DFT results

[r2SCAN+rVV10] SrMg₂Sb₂ in P3̄m1: E_form = -0.9 eV/atom
[DFT (PBE)] Ti₂NiH₄ in I4/mmm: E_form = -0.4 eV/atom
[DFT (r2SCAN)] MnCuSb in F-43m: E_form = -0.1 eV/atom
[DFT (PBEsol)] CsGaSBr₂ in Pna2₁: E_form = -1.2 eV/atom